First-principles data

r2SCAN+rVV10 run on a 5-atom Cu cluster on TiN(111), with a full layer of O in the places of the next N, lowest form found, unreacted with the surface (remark: this method missed its lab check; an idealized termination) finished: energy per atom to break the cluster up completely into isolated adatoms on the surface = 0.65 eV, adatom detachment energy (one atom, final state an isolated adatom) = 0.74 eV, energy per atom relative to the bulk metal = 1.49 eV, E_b/n relative to isolated gas-phase atoms (positive = bound) = 2.65 eV, E_3 + E_2 − E_N (adsorbed clusters, N the total number of atoms) = 1.74 eV
r2SCAN+rVV10 run on Ir_2/SiO2(101) (α-cristobalite, 4.9 Si-H nm⁻²), minimum-energy geometry found, adsorbate–surface reaction allowed (remark: this method missed its lab check; may include a change of the surface itself; it reacts with the surface, and a lower structure may well be missing) finished: energy per atom to break the cluster up completely into isolated adatoms on the surface = 1.13 eV